{"formula": "GaFe2Mn4Ge", "sg": "Pmmm, #47", "xc": "DFT-PBEsol", "calculated VBM–CBM gap [eV]": 0.0}
{"formula": "Sn3Cd4SeTe6", "sg": "C2/m", "case": "on the lattice of Sn3Ge4SeTe6", "xc": "DFT-HSE06", "calculated VBM–CBM gap [eV]": 0.0}
{"formula": "C11H17NSe3", "sg": "P1", "xc": "evGW@r2SCAN", "calculated VBM–CBM gap [eV]": 5.8}
{"formula": "In3Te4", "sg": "R-3m, #166", "case": "[1-100] axis strained uniaxially by -0.8%", "xc": "HSE06+D3(BJ)", "calculated VBM–CBM gap [eV]": 0.0}
{"formula": "PtSn2ZrS8", "sg": "P3m1, #156", "case": "+3% [1-100] uniaxial strain, lateral dimensions fixed", "xc": "GLLB-SC", "calculated VBM–CBM gap [eV]": 1.4}
{"formula": "rock-salt YN", "sg": "Fm-3m", "case": "+1.5% uniaxial strain along [001], other dimensions held", "xc": "TM", "calculated VBM–CBM gap [eV]": 0.2, "lab value": "unstrained YN (Fm-3m): band gap = 1.5 eV"}
{"formula": "Sr2CoH5", "sg": "I4mm", "xc": "DFT-PBEsol", "calculated VBM–CBM gap [eV]": 0.4}
{"formula": "Pd3In", "sg": "Pm-3m", "case": "-0.8% uniaxial strain along [111]", "xc": "DFT-PBEsol", "calculated VBM–CBM gap [eV]": 0.0}